DFT results

[HSE06] Nb3Ru4Ag [I4/mmm], on the lattice of Nb3Ru4Cu: electronic density of states near the Fermi level (within about 0.2 eV) = 0.185 states/eV per atom
[LAK] VMnAl [I4mm, tetragonal]: electronic density of states near the Fermi level (within about 0.2 eV) = 0.887 states/eV per atom, Fermi-surface average of vF = 2.589 10⁵ m/s
[rVV10] TiMoCAs [P-6m2, hexagonal]: electronic density of states near the Fermi level (within about 0.2 eV) = 0.445 states/eV per atom
[HSE06] HfTa3C4 [Pm-3m, cubic]: electronic density of states near the Fermi level (within about 0.2 eV) = 0.264 states/eV per atom
[PBEsol] WRh3 [Pm-3m, cubic]: electronic density of states near the Fermi level (within about 0.2 eV) = 0.721 states/eV per atom, Fermi-surface average of vF = 3.910 10⁵ m/s, arithmetic mean of the Voigt and Reuss shear moduli = 176.6 GPa, Young's modulus (Voigt–Reuss–Hill average) = 447.2 GPa, single-crystal elastic constant C11 = 502.9 GPa, single-crystal elastic constant C12 = 227.5 GPa
[LAK] ScTa5 [P-62m, hexagonal]: electronic density of states near the Fermi level (within about 0.2 eV) = 0.977 states/eV per atom
[PBEsol] Sc3Te [Cmcm]: electronic density of states near the Fermi level (within about 0.2 eV) = 1.173 states/eV per atom, arithmetic mean of the Voigt and Reuss shear moduli = 38.43 GPa, Young's modulus (Voigt–Reuss–Hill average) = 97.62 GPa, isotropic Poisson ratio (VRH) = 0.270, speed of sound (longitudinal, polycrystalline) = 5.057 km/s, transverse sound velocity vt of the polycrystalline aggregate = 2.839 km/s
[LDA] Co4AlIn2Ge [Pmmm], +4.5% biaxial strain in the (001) plane, other dimensions held: electronic density of states near the Fermi level (within about 0.2 eV) = 0.613 states/eV per atom, spin polarization around the Fermi energy = 11.59 %, maximum atom-resolved spin moment = 0.704 μB
[OFR2] ZrIr2 [Cmmm]: electronic density of states near the Fermi level (within about 0.2 eV) = 0.602 states/eV per atom
[LDA] Ti4GaGeN2 [P-6m2, hexagonal]: electronic density of states near the Fermi level (within about 0.2 eV) = 0.454 states/eV per atom
[r2SCAN] MgPt2Ga [P4/mmm, tetragonal]: electronic density of states near the Fermi level (within about 0.2 eV) = 0.203 states/eV per atom, Fermi-surface average of vF = 11.56 10⁵ m/s, arithmetic mean of the Voigt and Reuss shear moduli = 69.76 GPa, Young's modulus (Voigt–Reuss–Hill average) = 184.2 GPa, single-crystal elastic constant C11 = 247.4 GPa, single-crystal elastic constant C12 = 138.2 GPa
[LDA] stannite Cu2MnSnSe4, (001) biaxial strain, ε∥ = +2%, ε⊥ = 0: electronic density of states near the Fermi level (within about 0.2 eV) = 0.119 states/eV per atom, spin polarization around the Fermi energy = 24.25 %, maximum atom-resolved spin moment = 4.616 μB
[HISS] Y2NiIn [P4/mmm, tetragonal]: electronic density of states near the Fermi level (within about 0.2 eV) = 0.372 states/eV per atom
[LDA] AuSnSb2 [Cmmm], at 2 GPa (remark: doubtful): electronic density of states near the Fermi level (within about 0.2 eV) = 0.432 states/eV per atom
[r2SCAN] EuLaPd2Sb2 [P-3m1, trigonal]: electronic density of states near the Fermi level (within about 0.2 eV) = 1.417 states/eV per atom, spin polarization around the Fermi energy = 82.68 %, arithmetic mean of the Voigt and Reuss shear moduli = 28.60 GPa, Young's modulus (Voigt–Reuss–Hill average) = 75.90 GPa, single-crystal elastic constant C11 = 142.3 GPa, single-crystal elastic constant C12 = 98.15 GPa
[r2SCAN] D03 Fe3Al: electronic density of states near the Fermi level (within about 0.2 eV) = 0.945 states/eV per atom, Fermi-surface average of vF = 3.041 10⁵ m/s, spin polarization around the Fermi energy = -64.77 %, maximum atom-resolved spin moment = 2.666 μB; vs measured: ordered moment 2.14 μB (ordered bcc, for Fe, Fe site with eight Fe neighbours)